Computed values

Compound, Space group, System, Functional, Remark, Result
PtN2, Pa-3, "Na substituting for Pt, substituted fraction x = 1/8", r²SCAN, -, lattice parameter along the a axis 4.892 angstrom; average bond length at the dopant site (6 nearest neighbors) 2.255 angstrom; change in average atomic volume 3.995 %
AgIn5(110) surface, P4/mmm, 9.2 Å thick, rMS-RPBEl, -, work function Φ 3.9 eV
HgZn7S7Te, Pm, "In substituting for Zn (site 7 of 7), substituted fraction x = 1/14", DFT-LDA, doubtful: it includes the strain energy of another functional's geometry, substitution energy 1.7 eV
Zr2ScIr6Co3, C2/m, -, r²SCAN, -, formation enthalpy -0.5 eV atom⁻¹
HfRu2Si2(100) surface, I4/mmm, 4.0 Å thick, HSE, -, computed band gap 0.0 eV
CaCuO2(001) surface, Cmcm, 5.7 Å thick, GGA-PBEsol, -, work function Φ 3.8 eV
LaSc2NO2, P-3m1, "neutral Sc vacancy, relative to the pure elements, supercell of 24 atoms", LAK, doubtful: it includes the strain energy of another functional's geometry, E_f 3.6 eV
CdI2-type SiS2, P-3m1, -, HSE, -, computed width of the largest electronic gap close to E_F 2.232 eV; computed energy of the lowest unoccupied state relative to the highest occupied state 2.232 eV